MACE-MPA-0 (machine-learned potential) run on Co4Pt3Pd2Ni in P4/mmm finished: K0 = 205 GPa
r2SCAN meta-GGA run on Pd₅Se₄ in P2₁/c finished: K0 = 110 GPa
PET-OMat-S (machine-learned potential) run on Au₂NiSb₆ in P-31m finished: K0 = 73 GPa
PET-OMAD-S+D3(BJ) (machine-learned potential) run on ZrS2IBr in P-1 finished: K0 = 25 GPa
r2SCAN meta-GGA run on KRb5Au2Br4 in C2/m finished: K0 = 13 GPa
DFT (PBEsol) run on AsCaIn in P4/nmm finished: K0 = 40 GPa
PET-OMAD-S (machine-learned potential) run on wurtzite-derived N₃PZn₂ finished: K0 = 184 GPa
DFT (PBEsol) run on IrGe2 in Fm-3m finished: K0 = 157 GPa
PET-OMAD-S (machine-learned potential) run on Sr3CaAg8 in C2 finished: K0 = 49 GPa
PET-MAD-S 1.6 (machine-learned potential) run on Ge₂Pd₃RuSi₂ in Pm finished: K0 = 144 GPa
DFT (PBEsol) run on InNiSc₂ in P4/mmm finished: K0 = 92 GPa
DFT (PBEsol) run on S₂SeSiY₄ in P2/m finished: K0 = 87 GPa